{"formula": "TaN", "sg": "#187", "xc": "DFT (r2SCAN)", "enthalpy of formation [eV per atom]": -1.27, "measured": "TaN (phase not stated): formation enthalpy -58.2 kcal/mol (298 K)"}
{"formula": "Bi2GeS4", "sg": "#166", "xc": "r2SCAN+D4", "enthalpy of formation [eV per atom]": -0.34}